* BaNiC2 (Amm2): r2SCAN meta-GGA energy above hull 51 meV/atom, cohesive energy 5.58 eV/atom, density 5.80 g/cm³
* Rh3Zn3Sb (R-3m): HSE06 hybrid DFT computed band gap 0.0 eV
* Sc6SiAs2Te3 (C2/m): r2SCAN meta-GGA energy of formation -1.4 eV per atom
* NiPd5P (P4/mmm): r2SCAN meta-GGA plasma frequency 3.34 eV, rms Fermi velocity 4.21 ×10⁵ m/s, resistivity times mean free path 20.3 ×10⁻¹⁶ Ω m², lowest plasma frequency 3.33 eV, highest plasma frequency 3.34 eV, resistivity times mean free path along best axis 19.9 ×10⁻¹⁶ Ω m²
* DyRh2Ge2 (I4/mmm): r2SCAN meta-GGA permittivity at 633 nm (ε1) -0.57, permittivity at 633 nm (ε2) 16
* La4Ag3Si (P4/mmm): r2SCAN meta-GGA wavelength (dip in reflectance) 670 nm, reflectance (dip in reflectance) 49 %
* Ba2AgAl3 (Cm): r2SCAN meta-GGA shear modulus 14.5 GPa, Young's modulus 38.0 GPa, Poisson ratio 0.31, density 4.38 g/cm³, hydrostatic bulk modulus 32.8 GPa, universal anisotropy index 3.2
* K2CdSiO4 (Pca21): HSE06 hybrid DFT computed band gap 4.4 eV
* Fe2Co3Zn (Cmmm): r2SCAN meta-GGA mean Bader charge (Fe) 0.28 e, mean Bader charge (Co) -0.21 e, mean Bader charge (Zn) 0.07 e
* AgIn8Bi2 (C2/m): r2SCAN meta-GGA states at the Fermi level per eV per atom of its element (Ag 4d) 0.044, states at the Fermi level per eV per atom of its element (In 5s) 0.12, states at the Fermi level per eV per atom of its element (In 5p) 0.32, states at the Fermi level per eV per atom of its element (Bi 6s) 0.046, states at the Fermi level per eV per atom of its element (Bi 6p) 0.41
* Yb3Os2O10 (C2/m): HSE06 hybrid DFT sizes of the largest moments within atomic spheres (Yb) 0.98 μB, sizes of the largest moments within atomic spheres (Os) 0.79 μB, sizes of the largest moments within atomic spheres (O) 0.16 μB
* MoNi7 (P-6m2): r2SCAN meta-GGA elastic constant (C11) 376 GPa, elastic constant (C12) 185 GPa, elastic constant (C13) 147 GPa, elastic constant (C33) 409 GPa, elastic constant (C44) 66.1 GPa
* CaRuF5 (P2_1/c): r2SCAN meta-GGA net moment 0.0 μB per atom
* C24H20N4 (I-42m): r2SCAN+rVV10 shifted to the HSE06 gap refractive index at long wavelengths 1.82, electronic permittivity 3.33, refractive index at 589 nm 1.88, birefringence at long wavelengths 0.351, birefringence at 589 nm 0.408, Abbe number 19
* Sr6P3O (Cmc2_1): r2SCAN+rVV10 field gradient Vzz (O) -1.21 ×10²¹ V/m², field gradient's asymmetry (O) 0.03, quadrupole coupling size (O) 0.749 MHz, highest NQR line (O) 0.225 MHz
* MgPo (F-43m): r2SCAN+rVV10 shifted to the HSE06 gap refractive index at long wavelengths 2.50, electronic permittivity 6.26, refractive index at 589 nm 2.82, onset of direct absorption at 1 per μm 1.91 eV, computed onset above band gap 0.03 eV, onset of direct absorption at 10 per μm 3.20 eV
* La4NiBi2 (I4/mmm): r2SCAN+rVV10 shear modulus 23.2 GPa, Young's modulus 60.3 GPa, Poisson ratio 0.30, density 7.52 g/cm³, hydrostatic bulk modulus 48.9 GPa, universal anisotropy index 0.26
* Na4LiPa3S8 (R-3m): HSE06 hybrid DFT computed band gap 0.0 eV
* Ti2CuB2 (Cmmm): r2SCAN meta-GGA bulk modulus 196 GPa
* BaAg2SiTe4 (I222): r2SCAN+rVV10 elastic constant (C11) 81.7 GPa, elastic constant (C12) 36.0 GPa, elastic constant (C13) 24.9 GPa, elastic constant (C22) 36.4 GPa, elastic constant (C23) 19.3 GPa, elastic constant (C33) 38.2 GPa
* Na2Cu2US4 (C2/m): r2SCAN meta-GGA mean electron mass 10.00 electron masses
* Sc4Mo2Si3C3 (C2/c): r2SCAN meta-GGA mean Bader charge (Sc) 1.61 e, mean Bader charge (Mo) 0.93 e, mean Bader charge (Si) -0.96 e, mean Bader charge (C) -1.81 e
* Ba6IrPtAg2 (R3): r2SCAN meta-GGA energy of formation -0.3 eV per atom
* La2AgAu3Zn4 (P-4m2): r2SCAN meta-GGA electrons per atom (filled shells, Au 5d) 9.7, band centre from the Fermi level (filled shells, Au 5d) -4.95 eV, electrons per atom (filled shells, Zn 3d) 10, band centre from the Fermi level (filled shells, Zn 3d) -7.47 eV
* Ca2Ni6AlSi (R-3): r2SCAN meta-GGA field gradient Vzz (Ca) -3.47 ×10²¹ V/m², field gradient's asymmetry (Ca) 0.00, quadrupole coupling size (Ca) 3.42 MHz, highest NQR line (Ca) 0.733 MHz, field gradient Vzz (Ni) 3.24 ×10²¹ V/m², field gradient's asymmetry (Ni) 0.73
* Gd3BiSn4O14 (R-3m), 155Gd Mössbauer spectroscopy: r2SCAN meta-GGA isomer shift against a source in SmPd3 (Gd) 0.57 mm/s, quadrupole coupling (Gd) -8.65 mm/s, field gradient Vzz (Gd) -19.6 ×10²¹ V/m², field gradient's asymmetry (Gd) 0.09
* BaB5O7F3 (Cmc2_1): r2SCAN meta-GGA nearest neighbours (B–O) 1.35 Å, nearest neighbours (B–F) 1.41 Å, nearest neighbours (Ba–F) 2.62 Å
* SrB2S4 (Cc): r2SCAN shifted to the HSE06 gap refractive index at 589 nm (at 46° from a) 2.21, refractive index at 589 nm (along b) 2.28, refractive index at 589 nm (at 26° from c) 2.32
* C8H14Cl2N2O2Pd (P-1): HSE06 hybrid DFT computed band gap 4.1 eV
* Sc2RuCu (P4/mmm): r2SCAN meta-GGA elastic constant (C11) 210 GPa, elastic constant (C12) 74.4 GPa, elastic constant (C13) 80.5 GPa, elastic constant (C33) 156 GPa, elastic constant (C44) 52.1 GPa, elastic constant (C66) 41.8 GPa
* Ce2PdS4 (Fdd2): r2SCAN meta-GGA nearest neighbours (Pd–S) 2.40 Å, nearest neighbours (Ce–S) 2.77 Å
* C17H14ClNO2 (P-1): r2SCAN with spin–orbit coupling valence spin splitting 0.00 meV, valence spin splitting coefficient α 0.00 eV Å, conduction spin splitting 0.00 meV, conduction spin splitting coefficient α 0.00 eV Å